Task: estimate the BEEF-vdW result for TiIn2 (Cmmm) (remark: doubtful: it includes the strain energy of another functional's geometry).
Answer: E_form -0.01 eV atom⁻¹

Q: What does rSCAN give for PtBr3 (C2/c) (remark: doubtful: it includes the strain energy of another functional's geometry)?
A: The E_form is -0.47 eV atom⁻¹.
Experimentally, PtBr3 (R-3) has a formation enthalpy of -28.9 kcal/mol (298 K).

Q: What does MACE-MPA-0+D3(BJ) (machine-learned potential) give for MgSnN2 (I-42d)?
A: The E_form is -0.50 eV atom⁻¹.

Q: What does r2SCAN meta-GGA give for MgZn2Se2Te (Imm2)?
A: The E_form is -0.90 eV atom⁻¹.

Q: What does DFT-LDA give for Cd2HgS2Se (Cmc21) (remark: doubtful: it includes the strain energy of another functional's geometry)?
A: The E_form is -0.49 eV atom⁻¹.

Task: estimate the OFR2 result for Ca₆Mg₂N (Fm-3m) (remark: doubtful: it includes the strain energy of another functional's geometry).
Answer: E_form -0.34 eV atom⁻¹

Q: What does mBEEF give for Be₂ZnCd₂SSe₄ (Cm) (remark: doubtful: it includes the strain energy of another functional's geometry)?
A: The E_form is -0.75 eV atom⁻¹.

Q: What does PET-MAD-S 1.6 (machine-learned potential) give for CsPbI2Cl (Pmn21)?
A: The E_form is -1.50 eV atom⁻¹.

Task: estimate the vdW-DF2 result for ZnMoO₄ (C2/c) (remark: doubtful: it includes the strain energy of another functional's geometry).
Answer: E_form -2.05 eV atom⁻¹
When ZnMoO4 (P-1) is measured, the formation enthalpy is -1.9687 eV/atom.

Q: What does r2SCAN meta-GGA give for IrB (Pnma) (remark: doubtful: it includes the strain energy of another functional's geometry)?
A: The E_form is -0.26 eV atom⁻¹.

Q: What does PET-OMAD-S (machine-learned potential) give for Zr₃Hf₂TiGe₂P (Amm2)?
A: The E_form is -0.94 eV atom⁻¹.

Q: What does PET-MAD-S 1.6 (machine-learned potential) give for W₂Mo₃N₅ (P-6m2)?
A: The E_form is -0.35 eV atom⁻¹.

Task: estimate the PET-OMAD-S (machine-learned potential) result for SrRuSb₂ (P4/nmm).
Answer: E_form -0.53 eV atom⁻¹

Q: What does r2SCAN meta-GGA give for LiUFe₄P₄ (Cmmm)?
A: The E_form is -0.57 eV atom⁻¹.

Q: What does HSE06 hybrid DFT give for Sn₃SiO₈ (P3m1)?
A: The E_form is -1.67 eV atom⁻¹.

Q: What does DFT-LDA give for Au2AlGaS4 (I222) (remark: doubtful: it includes the strain energy of another functional's geometry)?
A: The E_form is -0.62 eV atom⁻¹.

Q: What does MACE-MPA-0 (machine-learned potential) give for Co₂Pt₂NiAl (C2/m)?
A: The E_form is -0.32 eV atom⁻¹.

Q: What does SevenNet-l3i5 (machine-learned potential) give for PbGeN₆Br₂ (Pm)?
A: The E_form is 0.08 eV atom⁻¹.

Q: What does DFT (PBEsol) give for SrSi₇P₁₀ (P1)?
A: The E_form is -0.29 eV atom⁻¹.

Task: estimate the r2SCAN+SOC result for Mg3Y3PdCuGa (P-6) (remark: doubtful: it includes the strain energy of another functional's geometry).
Answer: E_form -0.50 eV atom⁻¹

Q: What does DFT-LDA give for U₂Ir₂Sn (P4/mbm) (remark: doubtful: it includes the strain energy of another functional's geometry)?
A: The E_form is -0.38 eV atom⁻¹.

Task: estimate the HSE06 hybrid DFT result for Zn₂Cd₃HgS₄Se₂ (P1).
Answer: E_form -0.70 eV atom⁻¹

Task: estimate the DFT (PBEsol) result for AgCu₂Al (P4mm).
Answer: E_form -0.08 eV atom⁻¹

Task: estimate the r2SCAN meta-GGA result for Sn3GeRuP4 (P1).
Answer: E_form -0.17 eV atom⁻¹